DFT results

Formula, Space group, Case, Functional, Direction-averaged surface stress (tensile positive) [N/m]
Ho2Ni2Pb, "Cmmm, orthorhombic", "(001)-oriented surface, outermost layer half a layer of Ho, subsurface Ni2Pb", r2SCAN, 1.1
Tm3Fe4Ge4, "Immm, orthorhombic", "(011)-oriented surface, outermost layer Tm, subsurface Fe", r2SCAN, 0.9
Cr3Al4, I4/mmm, "(103) surface, ending in half a plane of Cr over Cr and Al", r2SCAN, 1.3
MgNiSnO4, "Imma, orthorhombic", "(110)-oriented surface, outermost layer half a layer of Mg, subsurface NiSnO4", r2SCAN+U, 0.5
ZrSn2, Fddd, "(001) surface, ending in ZrSn2 over ZrSn2", r2SCAN, 2.5
Sc5SiTe5, C2/m, "(010) surface, ending in Sc5SiTe5 over Sc5SiTe5", r2SCAN+rVV10, 1.2
Ti2GaN, P63/mmc, "(10-10) surface, ending in half a plane of N over Ti2Ga", r2SCAN, 0.4
Zr5Sn3S, "P6_3/mcm, hexagonal", "(11-22)-oriented surface, outermost layer Sn, subsurface 2 Zr", r2SCAN, 1.5
Ag3SnP7, P21/m, "(001) surface, ending in 3 Ag over 3 P", r2SCAN, -0.6
Ba2In, "Pnma, orthorhombic", "(100)-oriented surface, outermost layer Ba, subsurface Ba and In", r2SCAN, 0.7
Rb3V2Br9, "P6_3/mmc, hexagonal", "(0001)-oriented surface, outermost layer Rb, subsurface 3 Br", r2SCAN+U+rVV10, 0.0
Ti3VC4, Cmmm, "(201) surface, ending in Ti3VC4 over Ti3VC4", r2SCAN, 3.6
Ni2Pd5, "I4/mmm, tetragonal", "(107)-oriented surface, outermost layer NiPd2, subsurface Pd", r2SCAN, 2.2
ScTe, P63/mmc, "(10-10) surface, ending in Te (out of Sc2Te) over 2 Sc (out of Sc2Te) and 2 Te", r2SCAN, 0.6
ErHg3, "P6_3/mmc, hexagonal", "(10-11)-oriented surface, outermost layer 2 Hg, subsurface ErHg", r2SCAN, 1.6
CaRh3B2, "P6/mmm, hexagonal", "(11-20)-oriented surface, outermost layer half a layer of Rh, subsurface CaRhB2", r2SCAN, -0.1